Q: What does r²SCAN give for the (11-2) surface plane of monoclinic Sr₂MgTeO₆ (space group C2/m)?
A: The valence band maximum below the vacuum level is 6.25 eV.

Task: estimate the r2SCAN, for the best-conducting or the mean polarisation result for tetragonal Ba₅Sr₂La₆Mg₁₆Au₁₈Te₁₃ (space group P4/mmm) (wavelength: 633, thickness: 10) (remark: above a zero of ε1 at 2.82 eV that is too damped to count).
Answer: energy of the first plasmon for the polarisation of highest conductivity or averaged over polarisations 10.17 eV

Task: estimate the r2SCAN+rVV10 result for orthorhombic MoTeSe (space group Pnnm).
Answer: mass per unit volume 7.21 g/cm3 and cohesive energy E_c 4.26 eV atom⁻¹

Task: estimate the r²SCAN result for orthorhombic Mg₂GeO₄ (space group Imma).
Answer: shear modulus of elasticity 84 GPa and modulus of elasticity 214 GPa
Experimentally, Mg2GeO4 (spinel, Fd-3m) has a shear modulus of 110 GPa (single crystal, 298 K).

Q: What does r²SCAN give for cubic Rb₄Zn₆Ga₄SnSb₁₂ (space group I-43m)?
A: The magnetization M is 0.00 Bohr magnetons per atom.

Task: estimate the derived from AMSET without the carriers' screening of phonons (r2SCAN's bands fitted to HSE06's, with spin-orbit coupling), and from the phonons' Boltzmann equation (r2SCAN+rVV10) result for cubic actinium arsenide (AcAs) (space group Fm-3m) (temperature: 300).
Answer: figure of merit zT at 600 K and optimal electron doping, with κ_l scaled from its 300 K value 0.18

Q: What does r2SCAN+U give for rhombohedral Ni₇O₆(SeO₄) (space group R-3m)?
A: The shear modulus of elasticity is 79 GPa and the modulus of elasticity is 201 GPa.

Task: estimate the r²SCAN result for orthorhombic MgGe₂O₅ (space group Pnma) (temperature: 300).
Answer: κ_L along c at room temperature (r2SCAN-BTE) 2.63 W m-1 K-1

Task: estimate the PBEsol result for cubic titanium technetium antimonide (TiTc₂Sb) (space group Fm-3m).
Answer: mass per unit volume 9.86 g/cm3, ΔE vs. competing phases -32 meV atom⁻¹ and D(E_F) 0.53 per eV per atom

Task: estimate the r2SCANh, of the electrons alone, at long wavelengths result for monoclinic cadmium gallium niobium oxide (Cd₂GaNbO₆) (space group P2₁/c).
Answer: birefringence 0.024 and n 2.205

Task: estimate the r2SCAN+rVV10 result for tetragonal yttrium bismuth telluride (Y₂BiTe₂) (space group P4/nmm).
Answer: heat of formation -1.37 eV atom⁻¹

Task: estimate the r²SCAN result for wurtzite-stannite Cu₂CdGeS₄.
Answer: lattice thermal conductivity κ_a at room temperature from r2SCAN BTE calculations 4.86 W m-1 K-1, b-axis κ_l at room temperature obtained by solving the BTE with the r²SCAN functional 3.77 W m-1 K-1, κ_L along c at room temperature (r2SCAN-BTE) 4.74 W m-1 K-1, r2SCAN BTE mean free path Λ_50 at 50% thermal conductivity accumulation at room temperature 146.7 nm, κ_L (avg., isotopically pure, 300 K, r2SCAN-BTE) 4.52 W m-1 K-1 and r2SCAN BTE 4ph share of heat-carrying phonon scattering at room temperature 15.6 %

Task: estimate the PBEsol+DMFT at 600 K with no U on the anions result for monoclinic iron platinum oxide (Fe₂PtO₅) (space group C2/c) (double counting: following, bands: pbesol, kelvin: 600, wavelength: 633).
Answer: energy gap of the paramagnetic state in the DFT+DMFT calculation of optical properties 1.1 eV, reflectivity at 633 nm (DMFT) 26 %, DMFT absorption coefficient at 633 nm 12.2 per μm, threshold energy hν for an absorption coefficient of 5 per μm (insulator, DMFT) 1.7 eV and DMFT-calculated solar absorptivity at a film thickness of 200 nm 59 %

Task: estimate the r²SCAN result for Li2In2AlGe2As (space group Cc).
Answer: cell volume per atom 21.6 Å³/atom

Q: What does Boltzmann equation in r2SCAN, with Al's mass set to 69.7 give for tetragonal magnesium gallium aluminum oxide (MgGaAlO₄) (space group P4₁22) (temperature: 300, mass of: Al, mass: 69.7)?
A: The wave-like tunneling fraction of the lattice thermal conductivity at room temperature from the Boltzmann transport equation in r2SCAN with the mass of one element altered is 1.60 %, the Γ_4ph/Γ_total of heat-carrying phonons at room temperature (r2SCAN, BTE, mass of one element changed) is 1.7 %, the phonon mean free path at 50% cumulative lattice thermal conductivity at room temperature (BTE, r2SCAN, one element's mass changed) is 210.6 nm, the BTE-calculated LTC along the a axis at room temperature using r2SCAN with one element assigned a different mass is 31.82 W m-1 K-1, the b-axis lattice thermal conductivity at room temperature (BTE, r2SCAN) with the atomic mass of one element changed is 31.82 W m-1 K-1 and the lattice thermal conductivity along the c axis at room temperature (BTE, r2SCAN, one element's mass modified) is 33.65 W m-1 K-1.

Task: estimate the r²SCAN result for rhombohedral ZnGe₂Se (space group R3m).
Answer: ε_∞ (r2SCAN) 11.82

Task: estimate the r2SCAN+rVV10 result for monoclinic mercury platinum oxide (HgPtO₂) (space group C2/m).
Answer: calculated energy gap 0.97 eV

Task: estimate the r²SCAN result for tetragonal CaCuB₃As (space group I4/mmm).
Answer: heat of formation -0.50 eV atom⁻¹

Task: estimate the HSE06+D3 result for monoclinic Ag₂HgSiSe₃S (space group Cm).
Answer: calculated energy gap 1.17 eV

Task: estimate the r²SCAN result for Ti13Co2 (space group P-1).
Answer: shear modulus of elasticity 38 GPa and modulus of elasticity 104 GPa

Task: estimate the r²SCAN result for orthorhombic cesium tantalum tungsten oxide (CsTaWO₆) (space group Ima2).
Answer: magnetization M 0.00 Bohr magnetons per atom

Q: What does HSE06, of the electrons alone, at long wavelengths give for rhombohedral Ba₃(AsO₄)₂ (space group R-3m)?
A: The birefringence is 0.017 and the n is 1.777.

Task: estimate the r²SCAN result for the (100) surface of Sc6In2O (space group Fm-3m).
Answer: γ_surf 1.26 J m⁻²

Q: What does r²SCAN give for Rh2WO6 (space group P-31m)?
A: The shear modulus of elasticity is 122 GPa and the modulus of elasticity is 319 GPa.